Calculated properties

ordered PbSe$_{0.25}$Te$_{0.75}$ in #47, neutral missing lead atom (VPb) (site 1 of 3), 32-atom cell, from the pure elements by vdW-DF2 (remark: doubtful: it includes the strain energy of another functional's geometry) -> formation enthalpy 1.89 eV